Computed values

monoclinic Ti-Ni-Rh compound Ti₃Ni₂Rh₂ in C2/m
functional: r²SCAN
3d-projected local density of states at the Fermi level per eV per titanium atom: 0.98
3d-projected local density of states at the Fermi level per eV per nickel atom: 0.42
4d-projected local density of states at the Fermi level per eV per rhodium atom: 0.35

tetragonal Y-U-Pt compound YUPt₆ in P4/mmm
functional: r²SCAN
4d-projected local density of states at the Fermi level per eV per yttrium atom: 0.11
6d-projected local density of states at the Fermi level per eV per uranium atom: 0.14
5f-projected local density of states at the Fermi level per eV per uranium atom: 2.21
5d-projected local density of states at the Fermi level per eV per platinum atom: 0.35

tetragonal Hf-Ta-Al compound HfTaAl₆ in P4/mmm
functional: r²SCAN
5d-projected local density of states at the Fermi level per eV per hafnium atom: 0.50
5d-projected local density of states at the Fermi level per eV per tantalum atom: 0.54
3p-projected local density of states at the Fermi level per eV per aluminum atom: 0.074

cubic Co-Ir-Al compound CoIrAl₂ in Fm3̄m
functional: r²SCAN
3d-projected local density of states at the Fermi level per eV per cobalt atom: 0.34
5d-projected local density of states at the Fermi level per eV per iridium atom: 0.23
3p-projected local density of states at the Fermi level per eV per aluminum atom: 0.11

tetragonal Sc-Rh-In compound Sc₂Rh₃In in P4/mmm
functional: r²SCAN
3d-projected local density of states at the Fermi level per eV per scandium atom: 0.28
4d-projected local density of states at the Fermi level per eV per rhodium atom: 0.26
5s-projected local density of states at the Fermi level per eV per indium atom: 0.020
5p-projected local density of states at the Fermi level per eV per indium atom: 0.19

orthorhombic BaLaAuSi₃ (barium lanthanum gold silicide) in Fmmm
functional: r²SCAN
5d-projected local density of states at the Fermi level per eV per barium atom: 0.91
5d-projected local density of states at the Fermi level per eV per lanthanum atom: 0.99
4f-projected local density of states at the Fermi level per eV per lanthanum atom: 0.097
5d-projected local density of states at the Fermi level per eV per gold atom: 0.067
3p-projected local density of states at the Fermi level per eV per silicon atom: 0.23

Mo3Al2C in P4132
functional: r²SCAN
4d-projected local density of states at the Fermi level per eV per molybdenum atom: 1.06
3p-projected local density of states at the Fermi level per eV per aluminum atom: 0.11
2p-projected local density of states at the Fermi level per eV per carbon atom: 0.073

orthorhombic Sr₂CaAlGe₂ (strontium calcium aluminum germanide) in Ibam
functional: r²SCAN
4d-projected local density of states at the Fermi level per eV per strontium atom: 0.49
3d-projected local density of states at the Fermi level per eV per calcium atom: 0.33
3p-projected local density of states at the Fermi level per eV per aluminum atom: 0.17
4s-projected local density of states at the Fermi level per eV per germanium atom: 0.022
4p-projected local density of states at the Fermi level per eV per germanium atom: 0.099

tetragonal Y-Fe compound YFe₂ in I4₁/amd
functional: r²SCAN
4d-projected local density of states at the Fermi level per eV per yttrium atom: 0.51
3d-projected local density of states at the Fermi level per eV per iron atom: 0.62

cubic Sr-La-Ag compound SrLaAg₂ in Fm3̄m
functional: r²SCAN
4d-projected local density of states at the Fermi level per eV per strontium atom: 0.76
5d-projected local density of states at the Fermi level per eV per lanthanum atom: 1.20
4f-projected local density of states at the Fermi level per eV per lanthanum atom: 0.17
4d-projected local density of states at the Fermi level per eV per silver atom: 0.053

rhombohedral La₈Sb₃AsTe₄ in R3̄m
functional: r2SCAN+rVV10
5d-projected local density of states at the Fermi level per eV per lanthanum atom: 0.63
4f-projected local density of states at the Fermi level per eV per lanthanum atom: 0.11
5s-projected local density of states at the Fermi level per eV per antimony atom: 0.002
5p-projected local density of states at the Fermi level per eV per antimony atom: 0.075
4s-projected local density of states at the Fermi level per eV per arsenic atom: 0.003
4p-projected local density of states at the Fermi level per eV per arsenic atom: 0.052

tetragonal Cu₆TiTaS₈ (copper titanium tantalum sulfide) in P4̄m2
functional: r²SCAN
3d-projected local density of states at the Fermi level per eV per copper atom: 0.78
3d-projected local density of states at the Fermi level per eV per titanium atom: 0.34
5d-projected local density of states at the Fermi level per eV per tantalum atom: 0.17
3p-projected local density of states at the Fermi level per eV per sulfur atom: 0.59

tetragonal Sr-Ag-Al-Sn compound SrAgAlSn₂ in I4̄m2
functional: r²SCAN
4d-projected local density of states at the Fermi level per eV per strontium atom: 0.22
4d-projected local density of states at the Fermi level per eV per silver atom: 0.055
3p-projected local density of states at the Fermi level per eV per aluminum atom: 0.17
5s-projected local density of states at the Fermi level per eV per tin atom: 0.082
5p-projected local density of states at the Fermi level per eV per tin atom: 0.25

Ba2Sb3 in Immm
functional: r2SCAN+rVV10
5d-projected local density of states at the Fermi level per eV per barium atom: 0.21
5s-projected local density of states at the Fermi level per eV per antimony atom: 0.048
5p-projected local density of states at the Fermi level per eV per antimony atom: 0.47

monoclinic Pd-Zn compound Pd₃Zn₁₀ in Cm
functional: r²SCAN
4d-projected local density of states at the Fermi level per eV per palladium atom: 0.17
3d-projected local density of states at the Fermi level per eV per zinc atom: 0.005

BaCaGaGeN in P21/m
functional: r²SCAN
2p-projected local density of states at the Fermi level per eV per nitrogen atom: 0.007

orthorhombic La₃SnS₆ (lanthanum tin sulfide) in Cmc2₁
functional: r2SCAN+rVV10
5d-projected local density of states at the Fermi level per eV per lanthanum atom: 0.053
4f-projected local density of states at the Fermi level per eV per lanthanum atom: 0.016
5s-projected local density of states at the Fermi level per eV per tin atom: 0.34
5p-projected local density of states at the Fermi level per eV per tin atom: 0.071
3p-projected local density of states at the Fermi level per eV per sulfur atom: 0.096

orthorhombic La-Pd-Ga compound LaPd₅Ga₇ in Imm2
functional: r²SCAN
5d-projected local density of states at the Fermi level per eV per lanthanum atom: 0.69
4f-projected local density of states at the Fermi level per eV per lanthanum atom: 0.057
4d-projected local density of states at the Fermi level per eV per palladium atom: 0.30
4s-projected local density of states at the Fermi level per eV per gallium atom: 0.049
4p-projected local density of states at the Fermi level per eV per gallium atom: 0.29

tetragonal Fe-Ni-Rh compound FeNi₂Rh₅ in I4/mmm
functional: r²SCAN
3d-projected local density of states at the Fermi level per eV per iron atom: 0.32
3d-projected local density of states at the Fermi level per eV per nickel atom: 1.03
4d-projected local density of states at the Fermi level per eV per rhodium atom: 0.93

hexagonal Ca-Pd-Au-Sn compound Ca₃PdAu₂Sn₃ in P6̄2m
functional: r²SCAN
3d-projected local density of states at the Fermi level per eV per calcium atom: 0.56
4d-projected local density of states at the Fermi level per eV per palladium atom: 0.26
5d-projected local density of states at the Fermi level per eV per gold atom: 0.071
5s-projected local density of states at the Fermi level per eV per tin atom: 0.070
5p-projected local density of states at the Fermi level per eV per tin atom: 0.61

monoclinic Sr-Pt-Al compound SrPt₂Al₃ in C2/m
functional: r²SCAN
4d-projected local density of states at the Fermi level per eV per strontium atom: 0.30
5d-projected local density of states at the Fermi level per eV per platinum atom: 0.18
3p-projected local density of states at the Fermi level per eV per aluminum atom: 0.32

tetragonal CaRhGeSi₂ in I4mm
functional: r²SCAN
3d-projected local density of states at the Fermi level per eV per calcium atom: 0.24
4d-projected local density of states at the Fermi level per eV per rhodium atom: 0.37
4s-projected local density of states at the Fermi level per eV per germanium atom: 0.033
4p-projected local density of states at the Fermi level per eV per germanium atom: 0.31
3p-projected local density of states at the Fermi level per eV per silicon atom: 0.27

La4SiSbN in Cmcm
functional: r2SCAN+rVV10
5d-projected local density of states at the Fermi level per eV per lanthanum atom: 0.74
4f-projected local density of states at the Fermi level per eV per lanthanum atom: 0.077
3p-projected local density of states at the Fermi level per eV per silicon atom: 0.20
5s-projected local density of states at the Fermi level per eV per antimony atom: 0.005
5p-projected local density of states at the Fermi level per eV per antimony atom: 0.067
2p-projected local density of states at the Fermi level per eV per nitrogen atom: 0.085

tetragonal Ba-Au-Sn compound BaAuSn₃ in I4mm
functional: r²SCAN
5d-projected local density of states at the Fermi level per eV per barium atom: 0.15
5d-projected local density of states at the Fermi level per eV per gold atom: 0.047
5s-projected local density of states at the Fermi level per eV per tin atom: 0.040
5p-projected local density of states at the Fermi level per eV per tin atom: 0.25